Computed values

| Crystal | System | Theory | Remark | Transition level above valence band of Si (+2/0) [eV] |
|---|---|---|---|---|
| an O vacancy near the interface of ZrO2/SiO2 on Si(001) | 2.8 Å into the amorphous ZrO2 from interface 3, the second interface of SiO2 with ZrO2, at a site bonded to 4 Zr | TASK | one site in one model; the glass itself may hold the carrier; the defect moves or rebonds away from this site; a lower structure may be missing; the same calculation in HSE06 missed its lab check | 0.56 |